Ta2Nb2W7Mo in P3m1, Ti_Nb center (14-fold site), 1 out of 6 by DFT (PBEsol) (remark: doubtful) → electronic density of states near the Fermi level (within about 0.4 eV) 0.521 states/eV per atom
Hf4VC5, (001)-cut slab, ~11 Å thick ({100} of the parent cubic lattice), outermost C replaced by Ge by mBEEF → calculated energy band gap 0.00 eV